Computed values

amorphous HfO2 with 6.7 OH per 100 Å² of surface, reaction O-H* + Hf(NMe2)4 → O-Hf(NMe2)3* + HNMe2 (Hf(NMe2)4 = tetrakis(dimethylamido)hafnium) at a full inhibitor layer of benzotriazole (bound by benzotriazole + OH* → C6H4N3* + H2O; 4.2 per nm²), in-plane cell area 1.19 nm², pressure of the gas 10 Pa
functional: transition-state theory on ωB97M-V//r2SCAN+rVV10
remark: not checked against measurements; a higher saddle may lie on the way; a surface atom is drawn up, over an unknown barrier; an unconfirmed saddle; one patch of a glass that a learned potential made; with estimated vibrations
log10 of the net rate per site in s⁻¹, ignoring competing reactions (150 °C): -36.1
log10 of the net rate per site in s⁻¹, ignoring competing reactions (250 °C): -30.3
log10 of the net rate per site in s⁻¹, ignoring competing reactions (350 °C): -26.3

Cu (111), bare, reaction C4H10O3P* → C4H10O2P* + O* at a full inhibitor layer of butylphosphonic acid (bound by BuPO3H2 → PC4H10O3* + ½ H2; 5.4 per nm²), 1.48 nm² surface unit cell
functional: transition-state theory on rev-vdW-DF2//r2SCAN+rVV10
remark: r2SCAN+rVV10 missed its lab check on layers' densities and losses; faster ways of decomposing weren't searched; other bonds change too; the product can fall back, so it assumes a further step that takes 1 s; the products may lie far above their lowest places; with estimated vibrations
log10 of the net rate per site in s⁻¹, ignoring competing reactions (150 °C): -23.6
log10 of the net rate per site in s⁻¹, ignoring competing reactions (250 °C): -19.1
log10 of the net rate per site in s⁻¹, ignoring competing reactions (350 °C): -16.1

amorphous SiO2 with 4.1 OH per 100 Å² of surface, reaction O-H* + CoCp(CO)2 → O-Co(CO)2* + CpH (CoCp(CO)2 = dicarbonyl(cyclopentadienyl)cobalt) at a full inhibitor layer of acetic acid (bound by AcOH + OH* → C2H3O2* + H2O; 3.4 per nm²), less one molecule per cell,, in-plane cell area 1.45 nm², pressure of the gas 10 Pa
functional: transition-state theory on rev-vdW-DF2//r2SCAN+rVV10
remark: not checked against measurements; one patch of a glass that a learned potential made; the slab has a lower form; with estimated vibrations
log10 of the net rate per site in s⁻¹, ignoring competing reactions (150 °C): -17.6
log10 of the net rate per site in s⁻¹, ignoring competing reactions (250 °C): -14.3
log10 of the net rate per site in s⁻¹, ignoring competing reactions (350 °C): -12.1

bare Ru(0001), reaction Ni(dmap)2 → Ni(dmap)* + dmap* (Ni(dmap)2 = bis(1-dimethylamino-2-propoxo)nickel), 1.57 nm² cell, gas at 10 Pa
functional: transition-state theory on rev-vdW-DF2//r2SCAN+rVV10
remark: this method missed its lab check on sticking probabilities; its electronic state is in doubt; the adsorbed molecule has a nearly broken bond; the saddle may be that of another motion
log10 of the net rate per site in s⁻¹, ignoring competing reactions (150 °C): 4.2
log10 of the net rate per site in s⁻¹, ignoring competing reactions (250 °C): 4.2
log10 of the net rate per site in s⁻¹, ignoring competing reactions (350 °C): 4.1
log10 of the net rate per site in s⁻¹, ignoring competing reactions (450 °C): 4.1

W (110), bare, reaction Mo(NtBu)2(NMe2)2 → Mo(NtBu)2(NMe2)* + NMe2* (Mo(NtBu)2(NMe2)2 = bis(tert-butylimido)bis(dimethylamido)molybdenum) at a full inhibitor layer of butanethiol (bound by BuSH → C4H9S* + ½ H2; 6.1 per nm²), in-plane cell area 1.48 nm², pressure of the gas 10 Pa
functional: transition-state theory on optB88-vdW//r2SCAN+rVV10
remark: not checked against measurements; a surface atom is drawn up, over an unknown barrier; from a constrained structure, not a true saddle; the final products' energy is unknown; with estimated vibrations
log10 of the net rate per site in s⁻¹, ignoring competing reactions (150 °C): -106.2
log10 of the net rate per site in s⁻¹, ignoring competing reactions (250 °C): -87.2
log10 of the net rate per site in s⁻¹, ignoring competing reactions (350 °C): -74.2

TiN (100), bare, reaction AlHMe2 → C2H6Al* + H* (by C-H scission, on the surface's metal atoms; AlHMe2 = hydridodimethylaluminium) at a full inhibitor layer of aniline (bound by aniline → C6H6N* + ½ H2; 4.5 per nm²), less one molecule per cell,, in-plane cell area 1.78 nm², pressure of the gas 10 Pa
functional: transition-state theory on optB88-vdW//r2SCAN+rVV10
remark: not checked against measurements; assumes that the H is carried off; with estimated vibrations
log10 of the net rate per site in s⁻¹, ignoring competing reactions (150 °C): -14.3
log10 of the net rate per site in s⁻¹, ignoring competing reactions (250 °C): -9.0
log10 of the net rate per site in s⁻¹, ignoring competing reactions (350 °C): -6.1